Computed values

Crystal & Symmetry & Case & Functional & Remark & Result \\
\hline
Y4AsTe3 & Cmmm & P substituting for As, 1 in 4 & HSEsol & - & density of states within about 0.4 eV of the Fermi energy 0.355 states/eV per atom \\
Sb$_2$SeTe$_2$ & Pnma & neutral Sb on the Se site ($\mathrm{Sb_{Se}}$), periodic cell with 40 atoms & PBEsol & doubtful: the moment doesn't fit the electron count, so bands are partly filled on this k-mesh & M$_{tot}$ per cell 0.749 μ_B; maximum local spin moment 0.250 μ_B \\
BiTeO4 & P1 & Pb substituting for Bi (site 3 of 3), 1 in 8 & HSE06 & doubtful: a hybrid seldom loses a moment, so this one has probably kept a false state from its start & calculated max. energy gap near E$_F$ 2.445 eV; calculated occupied-unoccupied gap 0.000 eV; M$_{tot}$ per cell 0.000 μ_B; maximum local spin moment 0.000 μ_B \\
rutile VO2 & P42/mnm & (110) surface, 6.4 Å film & r2SCAN & - & density of states within about 0.2 eV of the Fermi energy 0.159 states/eV per atom; DOS spin polarization near E$_F$ 100 %; maximum local spin moment 0.905 μ_B \\
La$_4$Zn$_4$SiGe$_3$ & Imm2 & - & r2SCAN & - & shear sound speed (polycrystalline) 3.046 km s⁻¹; Debye temperature from elastic constants 352.1 K \\
SrRu$_2$O$_6$ & P$\bar{3}$1m & - & PBEsol+DMFT & - & maximum dynamically screened moment of a d shell in the paramagnetic state 0.789 μ_B; largest instantaneous d-shell magnetic moment 1.855 μ_B \\
Y2CrMoCSi2 & Cm & - & PET-OMat-S (machine-learned potential) & - & formation enthalpy -0.6 eV per atom \\
LaPt3Al2 & P6/mmm & - & HISS & - & density of states within about 0.4 eV of the Fermi energy 0.277 states/eV per atom \\
Na$_3$TlI$_4$ & Cmmm & Te incorporated on the I sublattice ($\mathrm{Te_{I}}$) (next to 5 Na and 1 Tl), 12.5% Te substitution & LDA & doubtful: the moment doesn't fit the electron count, so bands are partly filled on this k-mesh & M$_{tot}$ per cell 0.668 μ_B; maximum local spin moment 0.156 μ_B \\
TiAl$_2$ & C2/m & Cd incorporated on the Ti sublattice ($\mathrm{Cd_{Ti}}$), 1 out of 18 & PBEsol & doubtful: it relaxed to a cell whose proportions differ from the given one's by over 8% & density of states within about 0.4 eV of the Fermi energy 0.488 states/eV per atom \\
Hg$_3$Zn$_3$S$_4$Se$_2$ & Cm & - & r2SCAN & - & lattice parameter along the a axis 15.02 Å; b 4.023 Å; unit-cell parameter c 9.748 Å \\
RhZn$_2$Al$_6$ & P31m & neutral Al vacancy ($\mathrm{V_{Al}}$) (13-fold site), periodic cell with 27 atoms & PBEsol & - & density of states within about 0.4 eV of the Fermi energy 0.369 states/eV per atom \\
Ta6Ru5Rh & - & (100) film, about 12 Å thick ({110} on the underlying tetragonal axes), with Fe for the outermost Ru & HSE06 & - & net magnetization 0.3 μB per atom \\
AcHO$_2$ & P2$_1$/m & (100) facet, film 13.0 angstroms in thickness & LDA & doubtful: it includes the strain energy of another functional's geometry & specific surface energy 0.6 J/m^2 \\
AgBrCl & - & ultrathin sheet & optB88-vdW & - & density of states within about 0.4 eV of the Fermi energy 0.789 states/eV per atom \\
Ca$_2$Zn$_7$In & P$\bar{4}$m2 & Ni incorporated on the Zn sublattice ($\mathrm{Ni_{Zn}}$) (site 3 of 5), 14.3% Ni substitution & r2SCAN & - & density of states within about 0.4 eV of the Fermi energy 0.488 states/eV per atom \\